Within r2SCAN, the (001) facet of tetragonal strontium zirconium oxide (SrO-terminated, with ZrO2 beneath, from the bulk band edges) is found to have an electron affinity of 0.17 eV.
The (011) facet of ordered Ga0.75Al0.25N [Pm] (Ga2N2-terminated, with GaAlN2 beneath, from the bulk band edges) was studied in HSE06, where its electron affinity equals 2.70 eV.